1. Fd-3m HfW2(111) on P63/mmc Mg(0001): r2SCAN+rVV10 W_sep 3.63 J/m^2, smallest cross-interface atomic separation 2.92 Å, contact potential across the interface 1.14 eV
2. interface between Cr and BP(001): r2SCAN with HSE06 band edges (remark: this method failed a lab check: a barrier's change between two contacts on one III–V crystal; this method failed a lab check: a barrier's change between two nitrides or other such compounds on Si or Ge) n-SBH 0.948 eV, p-SBH 0.999 eV